First-principles data

* NbSSe (space group R3m), free-standing 2D crystal, number of layers: 3: DFT-LDA (remark: doubtful) work function 6.05 eV
* rutile-type osmium dioxide, (001) facet, thickness t = 11.2 Å: DFT-LDA work function 4.47 eV